Calculations on carbon on the silicon site adjacent to a sulfur substitutional on carbon (C_Si–S_C) in 4H-carborundum (4H polytype, charge +1, spin 1/2, on the hexagonal site of C and the quasi-cubic site of Si, about Cs symmetry, nucleus: C with 3 C at 1.56 to 1.58 Å, part of the defect and with the most spin) with r2SCAN on HSE06 geometries (remark: in a test radical the isotropic part was over 25% off the all-electron value) yield a ¹³C Fermi contact term a of 160 MHz and a dipolar part of the ¹³C hyperfine interaction, (A∥ − A_iso)/2 of 63.7 MHz.
Calculations on an aluminum substitutional adjacent to a beryllium substitutional (Al_C–Be_C) in diamond (carbon) (charge +1, spin 1, about C3v symmetry, nucleus: C with 3 C at 1.50 to 1.52 Å and 1 Al at 1.96 Å, with the most spin, mean of 3 alike) with HSE yield a ¹³C Fermi contact term a of 36.6 MHz, a dipolar part of the ¹³C hyperfine interaction, (A∥ − A_iso)/2 of 19.1 MHz, a N↑ − N↓ in the atom's Voronoi cell of 0.327 electrons, a s contribution to the site's PAW-sphere spin magnetisation of 0.017 electrons and a l = 1 component of the spin population in the atom's PAW sphere of 0.208 electrons.
Calculations on C on Al's site next to Hf on Al's site in alpha-Al2O3 (R-3c) (charge +1, spin 1/2, about C3 symmetry, nucleus: C with 3 O at 1.39 Å, part of the defect and with the most spin) with DD-PBE0 on HSE06 geometries (remark: this charge is never the stable one) yield a ¹³C Fermi contact term a of 513 MHz, a dipolar part of the ¹³C hyperfine interaction, (A∥ − A_iso)/2 of 78.0 MHz and a N↑ − N↓ in the atom's Voronoi cell of 0.692 electrons.
Calculations on a carbon substitutional on boron adjacent to a magnesium substitutional on boron (C_B–Mg_B) in hexagonal boron nitride (at the measured lattice, charge -1, spin 1/2, about C1 symmetry, nucleus: C with 3 N at 1.33 to 1.43 Å, part of the defect and with the most spin) with PBEsol on HSE06 geometries (remark: this charge is never the stable one) yield a ¹³C Fermi contact term a of 48.2 MHz, a dipolar part of the ¹³C hyperfine interaction, (A∥ − A_iso)/2 of 41.5 MHz and a N↑ − N↓ in the atom's Voronoi cell of 0.336 electrons.
With r2SCAN on HSE06 geometries, we obtain for C on N's site next to Si on N's site in β-Si3N4 (P63/m) (charge +1, spin 1/2, on the N site with 3 Si at a mean 1.73 Å and the N site with 3 Si at a mean 1.73 Å, about C1 symmetry, nucleus: C with 4 Si at 1.86 to 1.88 Å, part of the defect, 1.88 Å from the atom with the most spin) (remark: this charge is never the stable one; in a test radical the isotropic part was over 25% off the all-electron value) a ¹³C Fermi contact term a of -1.98 MHz and a dipolar part of the ¹³C hyperfine interaction, (A∥ − A_iso)/2 of 0.79 MHz.
Calculations on a carbon substitutional on oxygen adjacent to a scandium substitutional on hafnium (C_O–Sc_Hf) in monoclinic hafnium dioxide (charge 0, spin 1/2, on the O site with 3 Hf at a mean 2.08 Å, about C1 symmetry, nucleus: C with 1 O at 1.39 Å, 2 Hf at 2.25 to 2.49 Å and 1 Sc at 2.29 Å, part of the defect and with the most spin) with DD-PBE0 on HSE06 geometries yield a ¹³C Fermi contact term a of 61.2 MHz, a dipolar part of the ¹³C hyperfine interaction, (A∥ − A_iso)/2 of 59.7 MHz and a N↑ − N↓ in the atom's Voronoi cell of 0.640 electrons.